Simulation summary

Crystal, Case, Theory, Remark, Peak cross-section of the O K-edge absorption (1st of 4 peaks) [Mb], Peak cross-section of the O K-edge absorption (2nd of 4 peaks) [Mb], Peak cross-section of the O K-edge absorption (3rd of 4 peaks) [Mb], Peak cross-section of the O K-edge absorption (4th of 4 peaks) [Mb]
a-InGaZnO4 obtained at a quenching rate of 3 K ps⁻¹, "O atom (neighbours Zn at 1.87 Å (which has 4 O), Ga at 1.90 Å (5 O), In at 2.12 Å (6 O)), quenched, defect-free, sample ID 3, 1 eV broadening applied, energy calibrant: measured ZnO peak", LAK with a full core hole on r2SCAN geometries, not checked against measurements; a learned potential made the glass, 1.04, 0.73, 0.50, 0.50